[r2SCAN+rVV10] hydroxylated m-ZrO₂(1̄11) with 2.3 terminal OH, 2.3 bridging OH and 2.3 H₂O per nm², surface Zr atom (bonded to 7 O; 2.7 Å below the surface's top heavy atom; one of 9 alike): Zr-O bond length (min) = 2.03 Å, length of the longest zirconium–oxygen bond = 2.25 Å